Calculated properties

1. C₂GeSi (space group P3m1), ordering with P3m1 symmetry, 38% of pairs unlike: DFT-PBEsol energy difference ΔE with respect to the P3m1 arrangement having 25% dissimilar-atom pairs -3.815 meV per atom
2. Cu₂HfSc (space group Pm): DFT (r2SCAN) (remark: doubtful: it includes the strain energy of another functional's geometry) formation energy -0.19 eV per atom
3. 4H-zinc(II) sulfide: DFT-PBE cell parameter a 3.847 angstrom, c 12.59 angstrom, mass density 4.012 g/cm^3, mean nearest-neighbour distance 2.356 angstrom; vs lab value: a = 3.82, c = 12.48 Å (4H); ZnS (wurtzite 2H, P63mc): density 4.09 g/cm³ (X-ray density)
4. rock-salt sodium fluoride, ε_biax = +2% in the (111) plane, all other strains zero: PBE0@PBE calculated band gap 8.78 eV; vs lab value: unstrained NaF (Fm-3m): band gap 11.5 eV (approximate)
5. AsGa₂P (space group Pmn2₁), at the lattice parameters of In₂PAs: DFT-PBEsol bulk modulus B0 21 GPa
6. NaAg4Br5 (space group C2/m), +0.8% biaxial strain in the (001) plane: DFT-PBE strain energy per atom 0.358 meV per atom, average in-plane stress (tensile positive) 0.312 GPa
7. In₄NSb₃ (space group P4̄m2): SevenNet-l3i5 (machine-learned potential) (remark: without LO-TO splitting) highest-frequency Γ mode without LO–TO splitting 313 cm⁻¹
8. SeTeW (space group P6₃mc), ε_biax = +1.5% in the (0001) plane, all other strains zero: PBE+D3(BJ) mean nearest-neighbour distance 2.613 angstrom, min. W–1NN distance 2.557 angstrom, maximum first-shell W–neighbour separation r_max 2.725 angstrom
9. Ag₂InS₄Y (space group I4̄): SevenNet-l3i5 (machine-learned potential) bulk modulus B0 48 GPa
10. P₄Sn₃ (space group P6₃/m): DFT-PBE bulk modulus B0 39 GPa
11. BiSbTe3, sheet: hybrid DFT (HSE06) (remark: doubtful) ionization potential 5.43 eV
12. Ge₇Pb (space group P3m1), pressure: 1 GPa: PET-OMAD-S (machine-learned potential) volume per atom 24.4 Å^3/atom